formula, symmetry, case, method, theoretical energy gap [eV]
SrCaCo4Ga4, "F222, No. 22", -, hybrid DFT (HSE06), 0.3
(100)-oriented W2IrRh surface, "I4/mmm, No. 139", 3.9 Å thick film, HSEsol, 0.0
Rb5CuBiSb, R3m, -, r²SCAN0, 1.8
(110)-oriented Ge2C surface, "I4_1/amd, No. 141", 14.7 Å thick film, HISS, 0.0
(10-10)-oriented Mg2FeGa3 surface, "P6_3/mmc, No. 194", 9.0 Å thick film, HSE03, 0.0
RbLiZnO2, "I-4m2, No. 119", -, DFT-PBEsol, 2.2
(010)-oriented Ta2SnO6 surface, "C2/m, No. 12", 5.8 Å thick film, HISS, 4.4
In2GaSb3, "C2/m, No. 12", -, hybrid DFT (HSE06), 0.0
(10-10)-oriented Ba2Ag3In6 surface, "P-62m, No. 189", 14.9 Å thick film, HISS, 0.0
(11-20)-oriented Pd3AuSn6 surface, "R-3m, No. 166", 8.8 Å thick film, hybrid DFT (HSE06), 0.0
(001)-oriented PdBiAs surface, "P2_13, No. 198", 6.3 Å thick film, r²SCAN+SOC, 0.0
(10-10)-oriented BaLaTe2 surface, "R-3m, No. 166", 8.0 Å thick film, mTASK, 0.0